formula & theory & remark & lowest-energy-site energy relative to adsorption on the pristine layer [eV] \\
\hline
one C atom on free-standing graphene with a six-atom hole (one ring) whose 6 rim atoms are replaced by N & HSE06-D3(BJ) on r2SCAN+rVV10 geometries & barely checked against measurements & -3.06 \\